{"formula": "C₁₁H₄F₃NS", "sg": "P-1", "xc": "r2SCAN+rVV10", "average electron effective mass [m0]": 9.70}
{"formula": "PtLa₂Si", "sg": "Amm2", "xc": "r²SCAN", "interband contribution to ε_2 at 0.5 eV": 37, "interband contribution to ε_2 at 0.75 eV": 45, "interband contribution to ε_2 at 1 eV": 26, "interband contribution to ε_2 at 1.25 eV": 32, "interband contribution to ε_2 at 1.5 eV": 25, "interband contribution to ε_2 at 2 eV": 18}